Within DFT-PBEsol, ruthenium as a solute on the (111) face of copper (space group Fm-3m, cubic) (unreconstructed vicinal (332) surface, close-packed B-type steps (triangular microfacet), terrace width 11.7 Å, Ru adatom on the terrace, one per 7.6 Å of step length) is found to have a magnetic moment of Ru of 1.9 μB.